Computed values

* the gas-phase dissociation In(NMe2) → In + NMe2: r2SCAN-D4//ωB97X-D3(BJ) (remark: not checked against measurements) bond dissociation energy at 0 K 2.33 eV
* dissociation of ZrCl<sub>2</sub>(NH<sub>2</sub>)<sub>2</sub> into ZrCl(NH<sub>2</sub>)<sub>2</sub> and Cl in the gas phase: ωB97M-V//ωB97X-D3(BJ) (remark: not checked against measurements) bond dissociation energy at 0 K 5.09 eV
* the gas-phase dissociation HfO(OH) → Hf(OH) + O: r2SCAN-D4//ωB97X-D3(BJ) (remark: not checked against measurements) bond dissociation energy at 0 K 7.75 eV
* gas-phase dissociation IrMe(CO)4 → Ir(CO)4 + CH3: PBE0-D3(BJ)//ωB97X-D3(BJ) (remark: not checked against measurements) bond dissociation energy at 0 K 2.21 eV
* vapor-phase AlCl2(OH) splitting into neutral AlCl2 and OH fragments: ωB97M-V//ωB97X-D3(BJ) (remark: not checked against measurements) bond dissociation energy at 0 K 5.46 eV
* dissociation of RhO(OH)<sub>2</sub> into Rh(OH)<sub>2</sub> and O in the gas phase: CCSD(T)//ωB97X-D3(BJ) (remark: not checked against measurements; some of this molecule's thresholds have a large triples correction) bond dissociation energy at 0 K 4.07 eV
* gas-phase dissociation IrCp(CO)(NCMe) → Ir(CO)(NCMe) + Cp, NCMe: acetonitrile: ωB97M-V//ωB97X-D3(BJ) (remark: not checked against measurements) bond dissociation energy at 0 K 3.05 eV
* dissociation of ReBr<sub>2</sub> into ReBr and Br in the gas phase: CCSD(T)//ωB97X-D3(BJ) (remark: not checked against measurements; a ground state's spin is unsure) bond dissociation energy at 0 K 3.96 eV